Simulation summary

Crystal	Case	Method	Remark	Initial-state O 1s core-level shift (CLS) from the mean O binding energy in the defect-free film [eV]	O 1s binding energy shift in the initial-state approximation, relative to the same atom without the defect [eV]
amorphous InGaZnO₄ generated with a cooling rate of 270 K/ps	O atom (bonded to 1 In, 1 Ga and 1 Zn; 2.77 Å from the defect) at an O vacancy holding one H (charge +1; as H on metal; the missing O was bonded to 1 In, 1 Ga and 2 Zn; nearest metals Ga at 1.9 Å, Zn at 2.0 Å, In at 2.1 Å, Zn at 2.6 Å and Ga at 3.5 Å)	r2SCAN	not checked against measurements; a learned potential made the glass; without the cell's charged background, about 0.2 eV higher per unit of positive charge; with the core hole its sign may differ	-0.60	-0.03